Formula	Space group	System	Method	Result
tetragonal Cu₂NiAl₃	P4/mmm, #123	at the lattice parameters of Ru₂NiAl₃	DFT (r2SCAN)	mean distance to the nearest neighbour 2.540 Å; mean distance from the Cu site to its 14 nearest neighbours 2.739 Å
rhombohedral PdNiF₆	R3̄, #148	two-up, two-down spin sequence	DFT-PBEsol	mean distance to the nearest neighbour 1.933 Å
tetragonal GaVO₄	I4₁/a, #88	-	DFT (r2SCAN)	mean distance to the nearest neighbour 1.748 Å; lattice constant a 4.415 Å; mean distance from the Ga site to its 8 nearest neighbours 2.495 Å
rhombohedral RbCl₃	R3̄m, #166	at the lattice parameters of KCl₃	DFT-PBEsol	mean distance to the nearest neighbour 2.486 Å